bare (110)-oriented molybdenum surface, surface Mo atom (bonded to 10 Mo, and to In of the adsorbate; 0.1 Å below the adsorbate-free surface's top heavy atom; one of 2 alike) beside the adsorbed product of the step InMe3 → InMe2* + Me*, surface coverage 0.89 nm⁻² by RPBE ΔSCF on r2SCAN+rVV10 geometries (remark: its lab check passed, but had no case like this; the product may have lower forms) → molybdenum 3d5/2 electron binding energy below the Fermi level after calibration against a single experimental peak 227.52 eV, XPS chemical shift of Mo 3d5/2 from the substrate component -0.38 eV
α-cristobalite SiO2(101) with 4.9 single silanols per nm², Mo atom (in Cl3HMoS; bonded to 3 Cl and S, and to O of the surface) of the adsorbed product of the step O-MoCl4* + H2S → O-MoCl3(SH)* + HCl (earlier: MoCl5 binds at O-H and loses Cl as HCl), coverage 0.61 per nm² by r2SCAN ΔSCF on r2SCAN+rVV10 geometries (remark: its lab check passed, but had no case like this; its calibration, in a metal, may not carry over; the product may have lower forms; less sure, as electrons probably drifted into a level that the hole pulls down; about the mean of a spin-split line; functionals disagree widely; less sure for a transition metal in a compound) → binding energy E_b of the molybdenum 3d5/2 level with respect to the vacuum level of the surface without adsorbates (calibrated to one measured line) 238.17 eV
amorphous SiO2 between Mo(110) electrodes with 1.8 more O per nm², Mo atom (bonded to 10 Mo at 2.59 to 3.15 Å; in the electrode's outer plane) in a stack by r2SCAN ΔSCF (remark: atoms' shifts narrowly missed their lab check; one small model of the interface; the stack has a lower, rebuilt form) → Mo 3d5/2 CEBE (zero at E_F, scale calibrated to one measured line) 227.83 eV, E_B(Mo 3d) − mean E_B(Mo 3d, electrode interior) -0.24 eV
bare (111)-oriented iridium surface, Mo atom (in MoO2; bonded to 2 O, and to 2 Ir of the surface) of the adsorbed product of the step MoO2Cl* → MoO2* + Cl* (earlier: MoO2Cl2 dissociates at its bond to Cl), surface coverage 0.98 nm⁻² by RPBE ΔSCF on r2SCAN+rVV10 geometries (remark: its lab check passed, but had no case like this; its calibration, in a metal, may not carry over; the product may have lower forms; less sure for a transition metal in a compound) → molybdenum 3d5/2 electron binding energy below the Fermi level after calibration against a single experimental peak 228.85 eV
clean (001)-oriented monoclinic HfO2 surface, Mo atom (in ClMoO2; bonded to 2 O and Cl, and to 2 O of the surface) of reacted MoO2Cl2 (split into ClMoO2 (on Hf and O) and Cl (on Hf)), surface coverage 0.95 nm⁻² by r2SCAN ΔSCF on r2SCAN+rVV10 geometries (remark: its lab check passed, but had no case like this; the surface is metastable, as it has a lower form; its calibration, in a metal, may not carry over; other products may be lower; less sure, as electrons probably drifted into a level that the hole pulls down; functionals disagree widely; less sure for a transition metal in a compound) → binding energy E_b of the molybdenum 3d5/2 level with respect to the vacuum level of the surface without adsorbates (calibrated to one measured line) 237.95 eV
amorphous Al2O3 MIM capacitor with Mo(110) electrodes, Mo atom (bonded to 10 Mo at 2.56 to 3.20 Å and 1 Al at 2.57 Å; in the electrode's outer plane) in a stack by PBEsol ΔSCF on r2SCAN geometries (remark: atoms' shifts narrowly missed their lab check; one small model of the interface; the stack has a lower, rebuilt form) → Mo 3d5/2 CEBE (zero at E_F, scale calibrated to one measured line) 227.63 eV, E_B(Mo 3d) − mean E_B(Mo 3d, electrode interior) -0.51 eV, initial-state Mo 3d CLS (vs. electrode interior average) -0.51 eV, final-state effect on the molybdenum 3d binding energy relative to the average inside the electrode 0.00 eV